formula & theory & remark & result \\
\hline
reaction Mo((CH3)3CN)2(N(CH3)2)* → Mo((CH3)3CN)(N(CH3)2)* + (CH3)3CN* on Mo(110) & optB88-vdW//rev-vdW-DF2 & the same calculation in rev-vdW-DF2 missed its lab check; the saddle has no imaginary mode on a rigid slab & activation barrier relative to the adsorbed reactant 0.36 eV \\
H loss from cyclo[C(CHCH$_2$)CHCHCHCHCH]* to the surface, giving cyclo[C(CHCH)CHCHCHCHCH]* + H*, on Ru(10-11) & rev-vdW-DF2 & this method missed its lab check & activation barrier relative to the adsorbed reactant 0.42 eV; apparent activation barrier, referenced to the gas-phase reactant -3.63 eV \\
surface reaction Al(CH$_3$)$_2$F_ads → Al(CH$_3$)$_2$_ads + F_ads on single-crystal Rh(211) & RPBE//rev-vdW-DF2 & the barrier may be far too high, as the path may not begin at the reactant's lowest pose & activation barrier relative to the adsorbed reactant 1.18 eV; apparent activation barrier, referenced to the gas-phase reactant -0.12 eV \\